DFT results

| Compound | Method | Remark | n-type barrier height [eV] | p-type barrier height [eV] |
|---|---|---|---|---|
| TiAl₃(112) on La₂Zr₂O₇(110) | r2SCAN+rVV10 with HSE06 band edges | this method failed a lab check: a barrier's change between two metals on one substrate | 1.70 | 3.85 |
| Ti₃B₄(001) on YF₃(010) | r2SCAN+rVV10 with HSE06 band edges | this method failed a lab check: a barrier's change between two metals on one substrate | 2.47 | 7.84 |
| Ta(100) on InGaN₂(010) [wurtzite (10-10)] | r2SCAN+rVV10 with HSE06 band edges | this method failed a lab check: a barrier's change between two metals on one substrate | -0.458 | 2.05 |
| NiGe on top of CdS(101̄0) | r2SCAN with HSE06 band edges | this method failed a lab check: a barrier's change between two contacts on one III–V crystal; this method failed a lab check: a barrier's change between two nitrides or other such compounds on Si or Ge | 0.377 | 1.79 |
| Hf(101̄1) on CuAlS₂(101) | r2SCAN+rVV10 with HSE06 band edges | this method failed a lab check: a barrier's change between two metals on one substrate | 1.20 | 1.93 |
| Fm-3m Au(100) on Fm-3m SrSe(100) | r2SCAN+rVV10 with HSE06 band edges | this method failed a lab check: a barrier's change between two metals on one substrate | 1.25 | 1.69 |
| Im-3m Nb(110) on P-3m1 Nd2O3(0001) | r2SCAN+rVV10 with HSE06 band edges | this method failed a lab check: a barrier's change between two metals on one substrate; 4f levels left out | 1.13 | 4.14 |
| Pt₂Si(100) on InF₃(011̄2) | r2SCAN+rVV10 with HSE06 band edges | this method failed a lab check: a barrier's change between two metals on one substrate | 1.35 | 5.09 |